formula	space group	case	theory	remark	result
Ti2Pt3Zn	C2/m	(100) surface, 12.3 Å film	DFT-LDA	-	density of states within about 0.2 eV of the Fermi level 0.792 states/eV per atom; largest spin moment on one atom 0.001 μB
NbW4	C2/m	(100) surface, 13.0 Å film	r2SCAN meta-GGA	-	density of states within about 0.2 eV of the Fermi level 0.568 states/eV per atom
Ta2NbAsP2	Amm2, #38	-	OFR2	-	density of states within about 0.2 eV of the Fermi level 0.173 states/eV per atom
TiPdGe	P6_3mc, #186	-	HSE06 hybrid DFT	-	density of states within about 0.2 eV of the Fermi level 0.225 states/eV per atom
Hf3Au5(110) surface	P4/mmm, #123	slab thickness = 12.4 Å	r2SCAN meta-GGA	-	density of states within about 0.2 eV of the Fermi level 0.503 states/eV per atom
Y5CS5(100) surface	C2/m, #12	slab thickness = 5.7 Å	r2SCAN+rVV10	-	density of states within about 0.2 eV of the Fermi level 0.294 states/eV per atom
Ca2CuFeO3S	-	thin (100)-oriented layer, ~8 Å thick	optPBE-vdW	-	density of states within about 0.2 eV of the Fermi level 0.297 states/eV per atom; spin polarisation near the Fermi level -41.38 %; largest spin moment on one atom 3.716 μB
CrPtNi3(100) surface	C2/m, #12	slab thickness = 19.0 Å	HISS	-	density of states within about 0.2 eV of the Fermi level 0.626 states/eV per atom
TaSeTe	P3m1, #156	free-standing 2D crystal, 1-layer	TM	-	density of states within about 0.2 eV of the Fermi level 0.721 states/eV per atom
CoNi4Al5	C2/m, #12	-	HSE06 hybrid DFT	-	density of states within about 0.2 eV of the Fermi level 0.320 states/eV per atom
W4B3	-	thin (010)-oriented layer, ~8 Å thick, outermost W replaced by Mo	HSE06 hybrid DFT	-	density of states within about 0.2 eV of the Fermi level 0.437 states/eV per atom
La2RhAs2(11-20) surface	P6_3/mmc, #194	slab thickness = 4.2 Å	DFT (PBEsol)	-	density of states within about 0.2 eV of the Fermi level 0.796 states/eV per atom
Fe4Co(010) surface	Fmmm, #69	slab thickness = 4.0 Å	optB88-vdW	-	density of states within about 0.2 eV of the Fermi level 1.043 states/eV per atom; largest spin moment on one atom 2.685 μB
Ti7Nb3	-	(100) film, about 13 Å thick (on the ordered crystal's own axes)	DFT (PBEsol)	-	density of states within about 0.2 eV of the Fermi level 1.653 states/eV per atom
ordered WGe0.5Si1.5(010) surface	Immm, #71	slab thickness = 4.0 Å	r2SCAN meta-GGA	-	density of states within about 0.2 eV of the Fermi level 0.959 states/eV per atom
TiIrGe(001) surface	Pnma, #62	slab thickness = 11.0 Å	HSE06 hybrid DFT	-	density of states within about 0.2 eV of the Fermi level 0.382 states/eV per atom
Y6MoSb2(10-10) surface	P-62m, #189	slab thickness = 21.0 Å	r2SCAN meta-GGA	-	density of states within about 0.2 eV of the Fermi level 0.675 states/eV per atom
NbMo6(0001) surface	R-3m, #166	slab thickness = 12.7 Å	DFT (PBEsol)	-	density of states within about 0.2 eV of the Fermi level 0.922 states/eV per atom
Cr3CAs	Cmcm, #63	-	HSE06 hybrid DFT	not the ground state	density of states within about 0.2 eV of the Fermi level 0.336 states/eV per atom; spin polarisation near the Fermi level -3.73 %; largest spin moment on one atom 2.674 μB
BaGa(100) surface	I4/mmm, #139	slab thickness = 11.0 Å	r2SCAN meta-GGA	doubtful	density of states within about 0.2 eV of the Fermi level 0.927 states/eV per atom
ScZr2Zn5	I4/mmm	(100) surface, 4.4 Å film	DFT (PBEsol)	-	density of states within about 0.2 eV of the Fermi level 0.982 states/eV per atom
PtPd5GeSi2(010) surface	Amm2, #38	slab thickness = 11.2 Å	r2SCAN+SOC	-	density of states within about 0.2 eV of the Fermi level 0.255 states/eV per atom
AuAg4In	P3m1	(11-20) surface, 5.9 Å film	r2SCAN meta-GGA	doubtful	density of states within about 0.2 eV of the Fermi level 0.299 states/eV per atom
PdBiAs(001) surface	P2_13, #198	slab thickness = 12.7 Å	HSE06 hybrid DFT	-	density of states within about 0.2 eV of the Fermi level 0.267 states/eV per atom